{"formula": "ordered In0.2Al0.8As0.4Sb0.6", "sg": "Cm", "xc": "PET-MAD-S 1.6+D3(BJ) (machine-learned potential)", "bulk modulus [GPa]": 56}